| Formula | Symmetry | Case | Theory | Remark | Work function Φ [eV] | lab value |
|---|---|---|---|---|---|---|
| cubic copper (Cu) | #225 | (354) slab, unreconstructed, vicinal to (111) | DFT-PBEsol | not checked against measurements | 4.69 | Cu (fcc, Fm-3m): work function 4.6 eV |